Computed values

corundum (Al₂O₃), point defect Ca_Al, spin magnetic moments of 3 and 2 μB in charge states +2 and +1, respectively
functional: DFT-r2SCAN
remark: the spin is unsure; one charge would lose its carrier to a band; from an extrapolated curve; such barriers missed their lab check, and real ones can be far lower
Marcus barrier height for hole trapping at the defect with charge +1: 0.30 eV

the reaction CH3CCH* → CH3C* + CH* on Al-terminated Al3Ti(110)
functional: optB88-vdW//rev-vdW-DF2
remark: the same calculation in rev-vdW-DF2 missed its lab check
energy barrier for the surface reaction from the adsorbed initial state: 0.89 eV
transition-state energy relative to the gas-phase reactant: -1.14 eV

wurtzite GaN with Mg on 16.7% of the cation sites and Zr on 16.7% of the cation sites, (0001) film at -2% biaxial strain, one quasi-random Ga32Mg8Zr8N48 cell, single domain
functional: DFT-PBEsol
remark: not checked against measurements
elastic stiffness C11: 283 GPa
elastic stiffness C12: 142 GPa
elastic stiffness C13: 113 GPa
elastic stiffness C33: 274 GPa
elastic stiffness C44: 63 GPa

SiH2(NMe2)2 adsorbed on hydroxylated anatase TiO2(001), with 4.7 terminal OH per nm², molecular adsorption, coverage 0.78 nm⁻²
functional: r2SCAN+rVV10
remark: the real surface's reconstruction is left out
d_min(N_ads-Ti_surf): 2.15 Å
d_min(Si_ads-O_surf): 1.72 Å
largest Si-N bond length change upon adsorption: 0.199 Å
largest C-N bond length change upon adsorption: 0.029 Å
largest Si-H bond length change upon adsorption: -0.012 Å